DFT results

We ran r2SCAN+rVV10 on calcium-doped ZrO2, antipolar orthorhombic phase (Pbca), 3.12% of cation sites doped, 1.56% of oxygen sites vacant as compensation (clamped to the polar phase's (001) plane at +2% biaxial strain, in its own lowest orientation, one quasi-random Zr31CaO63 cell) and found that its average AIM (Bader) charge of Ca is 1.59 e, its average AIM (Bader) charge of Zr is 2.69 e and its average AIM (Bader) charge of O is -1.35 e.